With r2SCAN+rVV10, we obtain for L10 MnPt (110) deposited on hexagonal Nb3Se4 (10-10) a work of separation W_sep of 1.66 J/m², a shortest nearest-neighbour distance across the interface of 2.56 Å and a work function of MnPt minus that of Nb3Se4 of 0.951 eV.
With r2SCAN+rVV10, we obtain for Cu(111) on N-ended TaN(0001) (tungsten carbide structure) a work of separation W_sep of 2.97 J/m², an effective work of adhesion min(W_sep, 2γ_metal) of 2.97 J/m², a wetting angle of 53.0 degrees and a metal–substrate distance of 1.59 Å.
With r2SCAN+rVV10, we obtain for monoclinic Bi2In4S9 (001) deposited on tetragonal CuInS2 (110) a work of separation W_sep of 0.817 J/m², a shortest nearest-neighbour distance across the interface of 2.27 Å and an interface dipole potential of -0.107 eV.
Calculations on P63/mmc Hf3Al3C5(0001) on P63/mmc PtSb(10-10), fit 2 with r2SCAN+rVV10 yield a work of separation W_sep of 2.03 J/m², a shortest nearest-neighbour distance across the interface of 2.28 Å and a work function of Hf3Al3C5 minus that of PtSb of -1.68 eV.
With r2SCAN+rVV10, we obtain for rhombohedral LaCuO2 (11-20) deposited on tetragonal BaCu2O2 (112) a work of separation W_sep of 1.24 J/m², a shortest nearest-neighbour distance across the interface of 1.88 Å and an interface dipole potential of -1.44 eV.
Calculations on trigonal MgBe2N2 (10-11) deposited on cubic GaAs (100) with r2SCAN+rVV10 yield a work of separation W_sep of 0.639 J/m², a shortest nearest-neighbour distance across the interface of 2.12 Å and an interface dipole potential of -1.50 eV.
Calculations on C-type Gd2O3 (110) deposited on tetragonal InGaSb2 (112) [zincblende (110)] with r2SCAN+rVV10 yield a work of separation W_sep of 0.538 J/m², a shortest nearest-neighbour distance across the interface of 2.12 Å and an interface dipole potential of -1.11 eV.
With r2SCAN+rVV10, we obtain for cubic ZrOS (100) deposited on rock-salt MgO (100) a work of separation W_sep of 1.41 J/m², a shortest nearest-neighbour distance across the interface of 2.07 Å and an interface dipole potential of 1.21 eV.